First-principles data

Compound & Space group & Functional & DOS(E$_F$) [per eV per atom] \\
\hline
Cs$_2$TlMnBr$_6$ & Fm-3m & r²SCAN+U+rVV10 & 0.16 \\
Pd5PtAg6 & Immm & r²SCAN & 0.35 \\
LaRhSn$_5$ & P4/mmm & r²SCAN & 0.55 \\
La$_4$AsPS$_2$ & P2/m & r²SCAN+rVV10 & 0.36 \\
PdPt$_2$Zn & P4/mmm & r²SCAN & 0.65 \\
Cu2PdTe4 & Imma & r²SCAN & 0.58 \\
Zr$_2$Mo$_3$Cr & R-3m & r²SCAN & 0.56 \\
CaIrZnAl & Amm2 & r²SCAN & 0.38 \\
Sr$_2$CuAgN & P4/mmm & r²SCAN & 0.38 \\
W$_3$As$_4$ & C2/m & r²SCAN & 0.45 \\
CoNiSb$_4$ & P2/m & r²SCAN & 0.26 \\
Ba$_3$Rh$_2$In$_2$ & Pbcm & r²SCAN & 0.61 \\
WCrIr$_2$ & I4/mmm & r²SCAN & 0.61 \\
Pt$_6$Ag$_5$ & C2/m & r²SCAN & 0.62 \\
Mn2SiB2 & Cmmm & r²SCAN & 0.17 \\
Hf$_3$Cu$_8$ & Pnma & r²SCAN & 0.57 \\
Ba$_2$MgIn$_4$Al$_3$ & P-4m2 & r²SCAN & 0.25 \\
YSc$_5$Se$_6$ & C2/m & r²SCAN & 0.58 \\
SrMg$_5$Si$_3$ & Cmcm & r²SCAN & 0.040 \\
Sr2PtCuGa4 & Amm2 & r²SCAN & 0.42 \\
La$_6$Pd$_5$Ag & Immm & r²SCAN & 0.85 \\
Mg$_2$Pd$_3$Al$_9$ & C2/c & r²SCAN & 0.21 \\
NbRh$_6$In$_5$ & Cmmm & r²SCAN & 0.38 \\
Sc5Bi2Sb2 & Cmce & r²SCAN & 0.44 \\